## atokite (Pd3Sn)
r2SCAN results
E_form: -0.50 eV atom⁻¹

## HeZr8C4 [R-3m]
r2SCAN results
E_form: -0.48 eV atom⁻¹

## ThCoC2 [Amm2]
r2SCAN results
E_form: -0.33 eV atom⁻¹

## PbHfF8 [I-4m2]
r²SCAN+rVV10 results
E_form: -3.09 eV atom⁻¹

## LaThNi4 [P4/nmm]
r2SCAN results
E_form: -0.31 eV atom⁻¹

## PdCu7 [Im-3m]
PBE results
E_form: 0.00 eV atom⁻¹

## TlZrTe2 [R3m], no spin
r²SCAN+rVV10 results
E_form: -0.80 eV atom⁻¹

## Ti2AlN [P63/mmc]
r2SCAN results
E_form: -1.29 eV atom⁻¹

## NaAlS2 [I-42d]
r²SCAN+rVV10 results
E_form: -1.41 eV atom⁻¹

## Sc2CBr2 [R-3m]
r²SCAN+D4 results
E_form: -1.53 eV atom⁻¹

## CeFe2Ge2 [I4/mmm]
r2SCAN results
E_form: -0.44 eV atom⁻¹

## VW [P4/nmm]
PBE results
E_form: -0.06 eV atom⁻¹